Calculated properties

We ran ωB97X-D3(BJ) on gaseous SiMe3(OMe) (name: methoxytrimethylsilane) and found that its ∠(C–Si–O)_max is 110 degrees.